First-principles data

With HISS, we obtain for the PdNiSb(110) surface in F-43m, No. 216 (8.3 Å film) a theoretical band gap of 0.00 eV.